Simulation summary

1. α-cristobalite SiO2(101) with 4.9 single silanols per nm², band of the bend of OH bonded to Si (mixed with the Si-O stretch of OH bonded to Si; motion of the slab's own bonds; 2 modes per cell) at the reacting site before the step O-H* + HfCp(NMe2)3 → O-Hf(C5H5)(NMe2)2* + HNMe2, 1.6 nm² cell: GGA-PBEsol (remark: such values missed their lab check in r2SCAN+rVV10) intensity-weighted average harmonic wavenumber 991 cm⁻¹
2. HfO2 (Pca21), N on O's site next to Zr on Hf's site, charge +3, at a 3-fold site of O, C1 symmetry, local vibrational mode: the highest of 2, mainly a stretch of O-N: r²SCAN (remark: its lab check passed, but had no case like this) ω$_{harm}$ 936 cm⁻¹, harmonic LVM frequency (defect nitrogen as ¹⁵N instead of ¹⁴N) 916 cm⁻¹, ω$_{harm}$ (¹⁶O→¹⁸O, one O at 1.45 Å from defect N) 922 cm⁻¹